We ran r2SCAN on HSE06 geometries on a fluorine–silicon defect pair (F_O–Si_Hf) in HfO₂ (Pca2₁) (charge 0, spin 1/2, on the O site with 3 Hf at a mean 2.10 Å, about C1 symmetry, nucleus: O with 3 Hf at 2.09 to 2.16 Å, 2.51 Å from the atom with the most spin) (remark: this charge is never the stable one; the electron may be partly the host's own; in a test radical the isotropic part was over 25% off the all-electron value) and found that its isotropic hyperfine parameter a for ¹⁷O is -38.8 MHz and its ¹⁷O anisotropic HFCC A_aniso (A∥ = A_iso + 2A_aniso) is -4.98 MHz. When a lanthanum–copper defect pair (La_Al–Cuᵢ) in α-Al₂O₃ (charge +3, spin 1, about C1 symmetry, nucleus: O with 1 Cu at 1.92 Å and 4 Al at 1.93 to 2.14 Å, 1.92 Å from the atom with the most spin) is calculated with PBEsol on HSE06 geometries, the isotropic hyperfine parameter a for ¹⁷O is -14.9 MHz, the ¹⁷O anisotropic HFCC A_aniso (A∥ = A_iso + 2A_aniso) is -13.9 MHz and the Voronoi spin population of the atom is 0.158 electrons. We ran r2SCAN on HSE06 geometries on a carbon–hafnium defect pair (C_O–Hf_Zr) in m-ZrO₂ (charge +3, spin 1/2, on the O site with 3 Zr at a mean 2.09 Å, about C1 symmetry, nucleus: O with 1 C at 1.38 Å and 2 Zr at 2.21 to 2.22 Å, 1.38 Å from the atom with the most spin) (remark: in a test radical the isotropic part was over 25% off the all-electron value) and found that its isotropic hyperfine parameter a for ¹⁷O is -19.9 MHz and its ¹⁷O anisotropic HFCC A_aniso (A∥ = A_iso + 2A_aniso) is -17.6 MHz. We ran r2SCAN on HSE06 geometries on Mg on Hf's site next to N on O's site in HfZrO4 (Pc) (polar orthorhombic phase, Hf and Zr in alternate (001) planes, charge +2, spin 1/2, on the O site with 2 Hf and 1 Zr at a mean 2.11 Å, about C1 symmetry, nucleus: O with 1 N at 1.36 Å, 2 Zr at 2.25 to 2.40 Å and 1 Mg at 2.33 Å, 1.36 Å from the atom with the most spin) (remark: in a test radical the isotropic part was over 25% off the all-electron value) and found that its isotropic hyperfine parameter a for ¹⁷O is -25.0 MHz and its ¹⁷O anisotropic HFCC A_aniso (A∥ = A_iso + 2A_aniso) is -24.6 MHz. We ran DFT-HSE06 on Fe on Ga's site next to Li on Ga's site in β-Ga2O3 (C2/m) (charge -1, spin 2, on the Ga site with 4 O at a mean 1.84 Å and the Ga site with 6 O at a mean 2.00 Å, about C1 symmetry, nucleus: O with 1 Fe at 1.70 Å, 1 Ga at 2.03 Å and 1 Li at 2.09 Å, 1.7 Å from the atom with the most spin) and found that its isotropic hyperfine parameter a for ¹⁷O is -8.76 MHz, its ¹⁷O anisotropic HFCC A_aniso (A∥ = A_iso + 2A_aniso) is 12.5 MHz, its nuclear quadrupole coupling constant of ¹⁷O is -7.65 MHz, its asymmetry parameter of the electric-field-gradient (EFG) tensor is 0.35, its Voronoi spin population of the atom is 0.081 electrons and its net s-electron spin within the atom's projector augmented-wave sphere is 0.004 electrons. We ran r2SCAN on HSE06 geometries on a substitutional copper impurity at the hafnium site in zircon-type HfSiO₄ (charge -2, spin 1/2, about C2v symmetry, nucleus: O with 1 Si at 1.62 Å, 1 Cu at 2.06 Å and 1 Hf at 2.19 Å, 2.06 Å from the atom with the most spin, mean of 2 alike) (remark: in a test radical the isotropic part was over 25% off the all-electron value) and found that its isotropic hyperfine parameter a for ¹⁷O is -53.2 MHz and its ¹⁷O anisotropic HFCC A_aniso (A∥ = A_iso + 2A_aniso) is -9.20 MHz. When an aluminum–scandium defect pair (Al_Mg–Sc_Mg) in periclase (MgO) (charge +1, spin 1/2, about C2v symmetry, nucleus: O with 1 Al at 1.93 Å, 4 Mg at 2.05 to 2.35 Å and 1 Sc at 2.20 Å, 2.2 Å from the atom with the most spin, mean of 2 alike) is calculated with PBEsol on HSE06 geometries, the isotropic hyperfine parameter a for ¹⁷O is -33.6 MHz, the ¹⁷O anisotropic HFCC A_aniso (A∥ = A_iso + 2A_aniso) is -1.92 MHz, the nuclear quadrupole coupling constant of ¹⁷O is -1.22 MHz and the Voronoi spin population of the atom is 0.025 electrons. We ran r2SCAN on HSE06 geometries on C on O's site next to Zr on Si's site in alpha-quartz SiO2 (P3221) (charge +1, spin 1/2, about C1 symmetry, nucleus: O with 1 C at 1.35 Å and 1 Si at 1.65 Å, 1.35 Å from the atom with the most spin) (remark: a lower, rearranged state exists; in a test radical the isotropic part was over 25% off the all-electron value) and found that its isotropic hyperfine parameter a for ¹⁷O is -27.8 MHz and its ¹⁷O anisotropic HFCC A_aniso (A∥ = A_iso + 2A_aniso) is -22.5 MHz.